Simulation summary

| crystal | symmetry | functional | valence band complexity factor N_v*K* from HSE06 | smallest principal hole effective mass (HSE06) [m0] | largest eigenvalue of the HSE06 hole effective mass tensor [m0] | min[E_VB1(k) − E_VB2(k)] for the top two valence bands near the VBM (HSE06) [eV] | assured p-type complexity factor at the HSE06 level | assured hole DOS mass m_dh calculated with the HSE06 hybrid functional [m0] |
|---|---|---|---|---|---|---|---|---|
| ZnBe2Te3 | Cc, #9 | HSE06 | 1.7 | 0.40 | 0.45 | 0.01 | 1.7 | 0.62 |
| In2SnTe | I-42d | HSE06 | 1.6 | 0.49 | 0.49 | 0.00 | 1.6 | 0.66 |
| ordered In0.75Al0.25Sb | P-43m, #215 | HSE06 | 1.9 | 0.36 | 0.36 | 0.00 | 1.9 | 0.55 |
| ZnInAsSe | R3m, #160 | HSE06 | 1.4 | 0.19 | 2.07 | 0.19 | 1.4 | 0.35 |